First-principles data

We ran mTASK on an ultrathin sheet of TiSnPtS6 (R3, #146) (3-layer) (remark: doubtful: the cells may differ in a second way, such as a distortion that only some of them made, so their differences needn't come from the stated change) and found that its ionization energy is 6.76 eV.